Calculated properties

crystal & system & method & remark & E$_{kin}$,slab(t = 370.4 fs) [eV] \\
\hline
amorphous SiO2 with 1.4 free OH per nm² & one impact of a neutral 25 eV Ar atom, incident along the normal, on a line that passes 0.34 Å from O 0.6 Å below the top and 1.46 Å from Si 1.2 Å below the top, slab at 0 K, depths below the host's highest atom, negative above it & r2SCAN molecular dynamics & the total energy wasn't well conserved; one trajectory, not a mean; a learned potential made the glass & 7.21 \\